Simulation summary

Ga₄AlBAs₆ (P3m1) was studied in GGA-PBEsol, where its lowest optical phonon frequency at Γ (imaginary shown as negative) equals 38.27 1/cm. Within r2SCAN+rVV10, FeMoSe₄Cl (P4/nmm) (remark: doubtful) is found to have a lowest optical phonon frequency at Γ (imaginary shown as negative) of -51.94 1/cm.